Computed values

When cubic SiC (3C, F-43m) with 6.25% of the carbon atoms replaced by boron (3.0×10²¹ cm⁻³) (neutral dopants on a regular lattice, r2SCAN cell of the dopant-free crystal, SOC off) is calculated with LAK on r2SCAN geometries (remark: not checked against measurements), the shift on doping of the lowest level into which the valence band edge splits is -0.631 eV, the spectral weight of the lowest level into which the valence band edge splits is 24 %, the shift on doping of the second-lowest level into which the valence band edge splits is 0.475 eV and the spectral weight of the second-lowest level into which the valence band edge splits is 74 %.

We ran TASK on r2SCAN+rVV10 geometries on 2H-WSe2 (P63/mmc) with N on 2.08% of the Se sites (6.7×10²⁰ cm⁻³) (bulk layered crystal, periodic array of neutral dopants, at the undoped r2SCAN+rVV10 lattice, no spin-orbit coupling) (remark: not checked against measurements; its carriers are neither clearly free nor bound; the valence band edge is ill-defined) and found that its shift on doping of the lowest level into which the valence band edge splits (minority spin) is -0.482 eV, its spectral weight of the lowest level into which the valence band edge splits (minority spin) is 26 %, its shift on doping of the second-lowest level into which the valence band edge splits (minority spin) is 0.268 eV and its spectral weight of the second-lowest level into which the valence band edge splits (minority spin) is 70 %.